First-principles data

crystal  symmetry  system  method  remark  result  experimental value
Zn6S5Te  C2  -  PBEsol  -  wavenumber of the lowest-lying optical phonon at the Brillouin zone centre (negative if imaginary) 71.19 1/cm  -
orthorhombic dicobalt silicide  Pnma  (110) face, film thickness 8.8 Å  HSE06  -  computed VBM–CBM gap 0.0 eV  bulk Co2Si (Pnma): band gap 0 eV (metallic, no gap)
triclinic Y<sub>4</sub>Ni<sub>2</sub>SnGe<sub>4</sub>  P-1  Ga<sub>Ge</sub> (8-fold site), site fraction 1/12  SG4  doubtful: it includes the strain energy of another functional's geometry  substitutional energy 0.3 eV  -
Y3AuZn2  P-3m1  -  PBEsol  -  D(E) averaged from about 0.2 eV below to about 0.2 eV above E<sub>F</sub> 0.804 states/eV per atom  -
orthorhombic SnGe<sub>3</sub>  Pmm2  neutral V<sub>Sn</sub>, 32-site supercell  HSE06  -  computed energy gap between occupied and unoccupied states 0.000 eV  -
tetragonal La<sub>2</sub>Cu<sub>4</sub>Zn<sub>3</sub>Ga  P-4m2  -  HSE06  -  D(E) averaged from about 0.4 eV below to about 0.4 eV above E<sub>F</sub> 0.540 states/eV per atom  -
orthorhombic BaZn<sub>2</sub>AlGa<sub>4</sub>  Immm  -  HSE06  doubtful: it includes the strain energy of another functional's geometry  mixing enthalpy with respect to Immm BaZn<sub>2</sub>Al<sub>5</sub> and Immm BaZn<sub>2</sub>Ga<sub>5</sub> -7.898 meV per atom  -
trigonal CoNi<sub>2</sub>Ga<sub>6</sub>  P-3m1  -  GAM  -  D(E) averaged from about 0.2 eV below to about 0.2 eV above E<sub>F</sub> 0.499 states/eV per atom  -